First-principles data

PBE0@PBE predicts that BiPTa₂O₄Te₄ (Cm, monoclinic) (remark: doubtful: the step to a band edge, which was taken from another method's bands, may not hold here) has a calculated smallest direct gap of 1.380 eV.